Simulation summary

PBE0-D3(BJ)//ωB97X-D3(BJ) run on dissociative (e,2e) reaction of gas-phase TiCl3(OAc) leading to neutral TiCl2(OAc) and the Cl⁺ ion (remark: not checked against measurements) finished: thermochemical threshold energy at 0 K = 16.19 eV
r2SCAN+rVV10 run on a-Al2O3 slab with 7.2 surface OH per nm², reaction [C4H12NSi]* + Ru(tmm)(CO)3 → [C4H12NSi]Ru(tmm)(CO)2* + CO (Ru(tmm)(CO)3 = tricarbonyl(trimethylenemethane)ruthenium) at a full inhibitor layer of bis(dimethylamino)dimethylsilane (bound by SiMe2(NMe2)2 + H* → SiC4H12N* + C2H7N; 1.8 per nm²), 1.11 nm² cell (remark: not checked against measurements; one patch of a glass that a learned potential made; the slab has a lower form) finished: reaction energy (from the separated reactants to the adsorbed products) = 0.96 eV, reaction energy (from the separated reactants to the separated products) = 0.96 eV
ωB97M-V run on gas-phase reaction Si2H6 → SiH2 + SiH4 finished: magnitude of the transition state's imaginary frequency = 322 cm-1, Si-H distance in the transition state (breaking bond) = 1.654 Å, Si-Si distance in the transition state (breaking bond) = 2.414 Å, Si-H distance in the transition state (forming bond) = 1.709 Å
ωB97M-V//ωB97X-D3(BJ) run on Cl⁻ + HfCl2Br dissociation channel of isolated HfCl3Br⁻ (remark: not checked against measurements) finished: dissociation energy at 0 K = 2.86 eV
r2SCAN run on inverse spinel Zn2SnO4 (space group P4122), point defect Au_Zn, on the 4c site with 4 O neighbours at a mean 1.99 Å finished: distance from the Au atom to its nearest neighbour, O (charge +2) = 2.06 Å, displacement of the Au atom from the lattice site (charge +2) = 0.05 Å, distance from the Au atom to its nearest neighbour, O (charge +1) = 2.06 Å, displacement of the Au atom from the lattice site (charge +1) = 0.05 Å, distance from the Au atom to its nearest neighbour, O (charge 0) = 2.00 Å, displacement of the Au atom from the lattice site (charge 0) = 0.53 Å
r2SCAN + SOC + Boltzmann transport with a constant mean free path run on YRhGe (space group Pnma), r2SCAN structure, axes b < a < c (remark: not checked against measurements) finished: transverse orbital magnetoresistance Δρ/ρ (averaged over three axes, with field times mean free path at 100 T nm) = 1.2 %, transverse orbital magnetoresistance Δρ/ρ (averaged over three axes, with field times mean free path at 1000 T nm) = 28 %, longitudinal orbital magnetoresistance Δρ/ρ (averaged over three axes, with field times mean free path at 100 T nm) = 0.32 %, longitudinal orbital magnetoresistance Δρ/ρ (averaged over three axes, with field times mean free path at 1000 T nm) = 8.6 %
transition-state theory on PBEsol with r2SCAN+rVV10's prefactor run on single Ru atom adsorbed on a pseudomorphic Pt bilayer on Ir(111) (remark: not checked against measurements; the added element's arrangement is assumed) finished: rate per path of hopping in the easiest direction (25 °C) = 2e+09 s⁻¹, rate per path of hopping in the easiest direction (100 °C) = 8.4e+09 s⁻¹, rate per path of hopping in the easiest direction (250 °C) = 4.2e+10 s⁻¹, rate per path of hopping in the easiest direction (400 °C) = 1e+11 s⁻¹
transition-state theory on rev-vdW-DF2//r2SCAN+rVV10 run on bare Ru(0001), reaction Hf(NMe2)4 → C8H23HfN4* + H* (by C-H scission; Hf(NMe2)4 = tetrakis(dimethylamido)hafnium) at a full inhibitor layer of N,N-dimethylaniline (bound by PhNMe2 → C8H10N* + ½ H2; 1.9 per nm²), less one molecule per cell,, 1.57 nm² cell, gas at 10 Pa (remark: not checked against measurements; with estimated vibrations) finished: Arrhenius activation energy of the reaction from the adsorbed state (250 °C) = 0.35 eV, log10 of the rate constant of the reaction from the adsorbed state in s⁻¹ (250 °C) = 9.7, log10 of the reverse rate constant in s⁻¹ (250 °C) = 7.0, log10 of the reaction probability per collision (250 °C) = 0.0
ωB97M-V//ωB97X-D3(BJ) run on gas-phase reaction Hf(CH3O)3Cp + Si(OH)(NH2)3 → Hf(OSi(NH2)3)(CH3O)3 + CpH, second reactant: a molecular model of a silanol on nitride; surface modeled: silicon nitride (remark: another of the model's groups binds in the highest saddle, which may lie too low) finished: Eckart tunneling factor at the highest transition state (100 °C) = 2.5, Eckart tunneling factor at the highest transition state (200 °C) = 1.8, Eckart tunneling factor at the highest transition state (300 °C) = 1.6, Eckart tunneling factor at the highest transition state (400 °C) = 1.4
HSE06 ΔSCF on r2SCAN+rVV10 geometries run on OH-terminated α-cristobalite SiO2(101) bearing 4.9 single Si–OH groups per square nanometer, C atom (in C10H23MoN3; bonded to 3 H and N) of the adsorbed product of the step O-Mo(NtBu)2(NMe2)* + O → O-Mo(NtBu)2(NMeCH2)* + OH (earlier: Mo(NtBu)2(NMe2)2 binds at O-H and loses NMe2 as HNMe2), coverage 0.61 per nm² (remark: its lab check passed, but had no case like this; the product may have lower forms) finished: core-level C 1s binding energy (from the vacuum level of the adsorbate-free surface, calibrated to one measured line) = 291.97 eV
r2SCAN+rVV10 run on a 4-atom Mo cluster on monolayer MoS2, unreacted with the surface (remark: this method missed its lab check; rests on an intact structure that is metastable against reacting with the surface; the flat form isn't level) finished: energy of the heaped or upright form less the flat-lying form = -0.64 eV
HSE06 run on InP, point defect P_In, in its lowest form at each charge finished: relaxation volume (charge 0) = -11.8 Å³, slope of the formation energy with tensile biaxial strain in the (001) plane (charge 0) = 48 meV/%, slope of the formation energy with tensile strain under uniaxial stress along [110] (charge 0, minimum over orientations) = -8 meV/%, slope of the formation energy with tensile strain under uniaxial stress along [110] (charge 0, maximum over orientations) = 55 meV/%
r2SCAN+rVV10 run on freestanding (100)-oriented film of rocksalt MgO (Fm-3m, 8 cation layers thick), 2×2 cell, with 2 NH3 taken up on each face per 35 Å² cell (remark: not checked against measurements) finished: mean cation Bader charge in cation layer 1 (counted from the surface, mean of both faces) = 1.67 e, mean cation Bader charge in cation layer 2 (counted from the surface, mean of both faces) = 1.67 e, mean cation Bader charge in cation layer 3 (counted from the surface, mean of both faces) = 1.67 e, mean cation Bader charge in cation layer 4 (counted from the surface, mean of both faces) = 1.67 e
transition-state theory on optB88-vdW//r2SCAN+rVV10 (no better than guessing on published processes) run on clean ruthenium (0001) versus OH-terminated amorphous SiO2 (4.1 OH/nm²), initial uptake of tetrakis(dimethylamido)titanium after the inhibitor acetylacetone (enol) (100 Pa; a full layer wherever it stays), precursor at 10 Pa (remark: r2SCAN+rVV10 missed its lab check on sticking probabilities; first steps on ideal surfaces, not a film's selectivity; one patch of a glass that a learned potential made; the slab has a lower form; this approach missed its lab check on selectivity; uptake on SiO2 may be too high) finished: log10 of the uptake rate on Ru(0001) over that on SiO2 (150 °C) = -4.7, log10 of the uptake rate on Ru(0001) over that on SiO2 (250 °C) = -5.9, log10 of the uptake rate on Ru(0001) over that on SiO2 (350 °C) = -6.6
HISS run on β-Ga2O3 (space group C2/m), W on Ga's site, on the Ga site with 6 O neighbours at a mean 2.00 Å, net spin 1 μB at charge +2 and 2 μB at charge +1 (remark: the host also self-traps holes; such values missed their lab check) finished: vertical emission energy if radiative (hole capture at charge +1) = 2.34 eV, vertical photoionization energy (hole release from charge +2) = 4.56 eV
r2SCAN + dilute-defect thermodynamics with r2SCAN vibrations run on NiSi2 (space group Fm-3m), Si vacancy (remark: this method missed its lab check on diffusion in compounds; which defect holds an off-stoichiometry is unsure) finished: log10 of the equilibrium concentration per lattice site at 400 °C (stoichiometric crystal) = -4.5, log10 of the equilibrium concentration per lattice site at 400 °C (0.2 at.% excess Ni) = -3.0, log10 of the equilibrium concentration per lattice site at 400 °C (0.2 at.% excess Si) = -5.6